Calculations on GeInMg<sub>2</sub> in P2<sub>1</sub>/m, no. 11 with r²SCAN yield an average interband ε₂ between 800 and 2500 nm of 33.